Calculated properties

Task: estimate the r2SCAN+SOC result for NiAs-type MgTe (P63/mmc) (at 3 GPa).
Answer: enthalpy relative to the wurtzite phase -72.80 meV per atom